compound, symmetry, theory, remark, result
V3B2, P4/mbm, r²SCAN+rVV10//rev-vdW-DF2, not checked against measurements, ΔfH at T = 298 K within the harmonic approximation -0.811 eV/atom
B4 V3, "Immm, #71", rev-vdW-DF2, not checked against measurements, ΔfH at T = 298 K within the harmonic approximation -0.830 eV/atom
WCl4, C2/m, RPBE//rev-vdW-DF2, not checked against measurements; has imaginary modes, enthalpy of formation at 298 K from solid W and Cl2 gas at 1 bar (harmonic approximation) -0.726 eV/atom
CaF2-type CoSi2, -, rev-vdW-DF2, -, ΔfH at T = 298 K within the harmonic approximation -0.443 eV/atom
V1 Zn3, "Pm-3m, #221", rev-vdW-DF2, not checked against measurements, ΔfH at T = 298 K within the harmonic approximation -0.052 eV/atom
TiP, P63/mmc, optB88-vdW//rev-vdW-DF2, not checked against measurements, "ΔfH at T = 298 K, harmonic, referenced to Ti(s) + black P -1.240 eV/atom"
Rh2 Si1, "Pnma, #62", optB88-vdW//rev-vdW-DF2, -, ΔfH at T = 298 K within the harmonic approximation -0.636 eV/atom
CdI2-type VI2, -, rev-vdW-DF2, not checked against measurements; open d shells are described poorly without a U, enthalpy of formation at 298 K from solid V and I2 gas at 1 bar (harmonic approximation) -0.714 eV/atom
Mo2N, I41/amd, r²SCAN+rVV10//rev-vdW-DF2, not checked against measurements; has imaginary modes, enthalpy of formation at 298 K from solid Mo and N2 gas at 1 bar (harmonic approximation) -0.372 eV/atom
TaN, P-62m, r²SCAN+rVV10//rev-vdW-DF2, not checked against measurements, enthalpy of formation at 298 K from solid Ta and N2 gas at 1 bar (harmonic approximation) -1.417 eV/atom